Calculated properties

AlMo4SiN2 [P-6m2, No. 187] by DFT (PBEsol) => electronic DOS in a window of about ±0.2 eV centered on the Fermi energy 0.967 states/eV per atom
ZnRhNiTa [I-4m2, No. 119], fixed TaIrRhZn cell by DFT (LDA) => electronic DOS in a window of about ±0.2 eV centered on the Fermi energy 0.823 states/eV per atom, Fermi velocity averaged over the Fermi surface 1.953 10⁵ m/s, largest local spin magnetic moment μ_spin 0.000 μ_B
FeCoNi2 [P4/mmm], -2% biaxial strain in the (001) plane by DFT (LDA) => electronic DOS in a window of about ±0.2 eV centered on the Fermi energy 0.779 states/eV per atom, Fermi velocity averaged over the Fermi surface 3.244 10⁵ m/s, spin polarisation in the vicinity of the Fermi level -28.22 %, largest local spin magnetic moment μ_spin 2.459 μ_B, strain-induced change in total energy 10.64 meV atom⁻¹, mean biaxial stress (tension positive) -8.603 GPa
PbSnIn2 [I-4m2, No. 119], uniaxially strained by +2% along [010], zero transverse strain by DFT (PBEsol) => electronic DOS in a window of about ±0.2 eV centered on the Fermi energy 0.533 states/eV per atom